## Si-I, V_Si-Oᵢ complex, net spin 1 μB at charge +1 and 0 μB at charge 0
r²SCAN results
remark: a lower electronic state was found; one charge would lose its carrier to a band; such energies were too low in their lab check
vertical emission energy if radiative (electron capture at charge +1): 0.63 eV
vertical photoionization energy (hole release from charge +1): 0.14 eV

## Lu5Ge3C [P63/mcm], r2SCAN structure
r2SCAN with spin–orbit coupling + Boltzmann transport with a constant mean free path results
remark: the same calculation in r2SCAN missed its lab check; so anisotropic that a polycrystal's value can lie far from the mean
ordinary weak-field Hall coefficient at 295 K (negative if electron-like) (field along a): 9.99 ×10⁻¹⁰ m³/C
ordinary weak-field Hall coefficient at 295 K (negative if electron-like) (field along c): -13.7 ×10⁻¹⁰ m³/C
ordinary weak-field Hall coefficient at 295 K (negative if electron-like) (averaged over directions): 2.09 ×10⁻¹⁰ m³/C